[GGA-PBE] BP in R-3m, No. 166: Debye temperature from elastic constants = 1051 K; vs observed: BP (adamantine, F-43m): Debye temperature = 975 K (single crystal)
[revPBE] InBN2 in P-4m2, No. 115: Debye temperature from elastic constants = 625.9 K
[r²SCAN] HfZrN2 in P4/mmm: Debye temperature from elastic constants = 580.4 K
[GGA-PBEsol] LaYAl2O6 in P-3m1, No. 164: Debye temperature from elastic constants = 512.1 K